Calculated properties

HCl adsorbed on α-cristobalite SiO₂(101) with 4.9 NH₂ per nm² (adsorbed without dissociation, 0.61/nm²) was studied in RPBE-D3//r2SCAN+rVV10 (remark: not checked against measurements; the surface is metastable, as it has a lower form; at best metastable, as a reacted form is lower in r2SCAN+rVV10), where its energy of adsorption, negative when adsorption is favorable equals -0.42 eV. BCl₃ adsorbed on Si(111)-(1×1)-Cl with monolayer Cl termination of the top Si atoms (adsorbed without dissociation, 0.87/nm²) was studied in r2SCAN+rVV10 (remark: not checked against measurements), where its energy of adsorption, negative when adsorption is favorable equals -0.28 eV.